DFT results

r2SCAN+rVV10 gives the etch step (*O)3SiF + CH3F(g) → (*O)2SiF2 + *OCH3 (CH3F breaking the Si-O back bond) on α-cristobalite SiO2(101) slab terminated by 4.9 single Si–OH groups per nm² of surface (simulation cell of 1.63 nm²) (remark: charges from the smooth valence density) a total Bader charge Q of the gas-derived atoms in the TS structure of -0.13 e and a total Bader charge of the gas-derived atoms in the adsorbed product state of -0.25 e.

r2SCAN+rVV10 gives the etch step SF4(g) → F (on 1 Si) + SF3 (on 2 N), with the surface's N-Si and N-Si parted (SF4 breaking its S-F bond) on pristine β-Si3N4(10-10) (simulation cell of 1.32 nm²) (remark: charges from the smooth valence density) a total Bader charge of the gas-derived atoms in the adsorbed product state of -0.62 e.